First-principles data

- cubic Mo3V in Fm-3m: LAK formation energy from the elements -0.09 eV per atom
- GaAl3As4 in P2/m: PBEsol volume per atom 18.3 Å^3/atom
- tetragonal GeInZn in P4/nmm: PET-OMAD-S (machine-learned potential) (remark: without LO-TO splitting) maximum zone-center phonon frequency (no LO-TO splitting) 162 1/cm
- CoCu7 in Fm-3m: AM05 (remark: not the ground state) DOS within ~0.2 eV of EF 0.753 states/eV per atom, spin polarization around the Fermi energy -55.17 %, largest on-site spin moment 1.045 Bohr magnetons
- tetragonal AsBBaIr2 in I4mm: HSEsol volume per atom 18.7 Å^3/atom
- monoclinic Ag2H5Na3 in C2/m: HSE06 theoretical band gap Eg 2.28 eV
- cubic Pb7Si in P-43m: HSE06 theoretical band gap Eg 0.00 eV
- triclinic Br5ClCsIn2Y in P1: PBEsol average ε∞ 3.803, zero-frequency electronic refractive index (directional average) 1.950
- orthorhombic Ba2Mg2S3Se in Pmm2: MS1 volume per atom 26.5 Å^3/atom
- rhombohedral As4Se3 in R-3m, P = 4.5 GPa: r2SCAN+D3(BJ) (remark: without LO-TO splitting) maximum zone-center phonon frequency (no LO-TO splitting) 279 1/cm
- monoclinic Ba2H7Tc in Cm, strained +6.75% in shear between [001] and [010]: PBEsol (remark: doubtful: the cell may not be fully relaxed; without LO-TO splitting) maximum zone-center phonon frequency (no LO-TO splitting) 1942 1/cm
- BaO4 in P2/m: rVV10 formation energy from the elements -1.18 eV per atom
- orthorhombic AsFeSb in Pmn2_1: PBEsol+DMFT max. long-lived d moment (PM state) 0.577 Bohr magnetons, instantaneous d-shell moment (maximum over sites) 1.738 Bohr magnetons, mass enhancement m*/m 1.727
- trigonal N3NbTiZr in P-3m1: SevenNet-l3i5 (machine-learned potential) lowest zone-center optical phonon frequency (negative if imaginary) 77.22 1/cm
- tetragonal CdPPt5 in P4/mmm: HSE12 DOS within ~0.2 eV of EF 0.272 states/eV per atom
- BaCaZn2Pb2 in P-3m1: r²SCAN (remark: without LO-TO splitting) maximum zone-center phonon frequency (no LO-TO splitting) 177 1/cm
- tetragonal AgAu2Zn in P4/mmm, P = 6 GPa: vdW-DF2 theoretical band gap Eg 0.00 eV
- trigonal CN5Zr6 in P-3m1: HSE06 formation energy from the elements -1.73 eV per atom
- cubic MnNiTaTi in F-43m: r²SCAN unit-cell parameter a 6.027 Å, ρ 10.39 g/cm3, mean nearest-neighbour distance 2.610 Å, shortest Ti–X distance (X in the first shell) 2.610 Å, largest Ti–ligand distance in the first coordination shell 2.610 Å
- monoclinic AlAuS2 in C2/c: HSE06 theoretical lowest direct band-gap energy E_dir 2.068 eV
- tetragonal Al2N3Sc in I-4m2, under uniaxial strain of +2% in the [001] direction, other dimensions fixed: BEEF-vdW strain energy Es 3.435 meV per atom, uniaxial stress σ (positive in tension) 4.764 GPa
- tetragonal ordered Mg0.5Zn0.5O in I4_1/amd: r²SCAN (remark: doubtful: two programs disagree under PBEsol) lattice contribution to the c-axis thermal conductivity at room temperature 14.86 W/m·K
- RhPt2 in Immm: r2SCAN-L DOS within ~0.2 eV of EF 2.015 states/eV per atom, ⟨vF⟩ 3.337 10⁵ m/s
- Zn5S4Te in I-4: PBEsol average ε∞ 6.778, zero-frequency electronic refractive index (directional average) 2.603, birefringence Δn (ne − no) -0.009
- InAl2P2As in I-4m2: MS2 (remark: doubtful) electron effective mass 0.34 mₑ
- orthorhombic HfNi4Si4Ta in Cmmm, P = 20 GPa: PBEsol lowest zone-center optical phonon frequency (negative if imaginary) 103.7 1/cm
- tetragonal InSc2Zr in P4/mmm: mBEEF theoretical band gap Eg 0.00 eV
- L21 HfNi2Sn: LDA theoretical band gap Eg 0.00 eV; vs experiment: band gap = 0 eV (Heusler, a metal, no gap)
- Ca2LaNbO6 in I4/m: HSE06 theoretical lowest direct band-gap energy E_dir 4.716 eV
- orthorhombic As3SSc3Y in Amm2: HSE06 formation energy from the elements -1.79 eV per atom
- CrPt2Pd in P4/mmm: MACE-MPA-0 (machine-learned potential) Hill shear modulus 95.64 GPa, Hill Young's modulus EH 250.1 GPa, single-crystal elastic constant C11 312.8 GPa, single-crystal elastic constant C12 176.8 GPa, single-crystal elastic constant C13 167.9 GPa, single-crystal elastic constant C33 299.5 GPa
- tetragonal MoTa4 in I4/m: r²SCAN volume per atom 17.5 Å^3/atom